Simulation summary

With MACE-MPA-0 (machine-learned potential), we obtain for Cd_In in NbInO4 in C2/m, No. 12 (1 in every 6 substituted) a substitution energy of 1.65 eV.
With LDA, we obtain for In_Sc in GaSc2Y2N5 in R-3m, No. 166 (1 in every 6 substituted) (remark: doubtful: it includes the strain energy of another functional's geometry) a substitution energy of 4.61 eV.
Calculations on Cl substituting for O (site 4 of 4) in Ba3Sn2O7 in Cmmm (1 in 14) with r2SCAN+D3(BJ) yield a substitution energy of 1.10 eV.
With HSE06, we obtain for Ga substituting for Zn (site 1 of 3) in MgZn3S4 in Cm (1 in 12) (remark: doubtful: it includes the strain energy of another functional's geometry) a substitution energy of 1.89 eV.
With optB88-vdW, we obtain for Au_Rh in Rh3Ti in P6_3/mmc, No. 194 (1 in every 18 substituted) (remark: doubtful: it includes the strain energy of another functional's geometry) a substitution energy of 0.32 eV.
Calculations on Se substituting for Cl in Tl2TiFCl4 in P4/mmm (1 in 16) with r²SCAN yield a substitution energy of 1.48 eV.
Calculations on Hf_W in Rh3W in P6_3/mmc, No. 194 (1 in every 6 substituted) with r2SCAN+SOC (remark: doubtful: it includes the strain energy of another functional's geometry) yield a substitution energy of -2.17 eV.
With r²SCAN, we obtain for Cl_O in Al2Zr3O in P4_132, No. 213 (1 in every 4 substituted) (remark: doubtful) a substitution energy of 4.10 eV.